Calculated properties

Formula & Symmetry & Functional & Remark & Formation energy [eV/atom] \\
\hline
GaIn$_2$AlO$_6$ & R3 & DFT-PBE & doubtful: it includes the strain energy of another functional's geometry & -1.88 \\